Calculated properties

According to PBEsol on HSE06 geometries, W on In's site next to a vacancy of In in InGaZnO4 (P2/m) (Ga and Zn ordered in rows, charge +1, spin 1/2, on the In site with 6 O at a mean 2.19 Å and the In site with 6 O at a mean 2.19 Å, about C1 symmetry, nucleus: In with 6 O at 2.12 to 2.25 Å, 2.22 Å from the atom with the most spin) (remark: the isotropic part lacks core polarization) has an isotropic hyperfine coupling constant a_iso for ¹¹⁵In of -87.6 MHz and a ¹¹⁵In dipolar hyperfine coupling T (A∥ = A_iso + 2T) of -1.82 MHz. According to PBEsol on HSE06 geometries, a nearest-neighbor Si_In–O_i pair in bixbyite indium sesquioxide (Ia-3) (charge 0, spin 1/2, on the In site with 6 O at a mean 2.19 Å, about C1 symmetry, nucleus: In with 7 O at 2.09 to 2.47 Å, 2.09 Å from the atom with the most spin) (remark: this charge is never the stable one; the isotropic part lacks core polarization) has an isotropic hyperfine coupling constant a_iso for ¹¹⁵In of -73.4 MHz and a ¹¹⁵In dipolar hyperfine coupling T (A∥ = A_iso + 2T) of -1.08 MHz.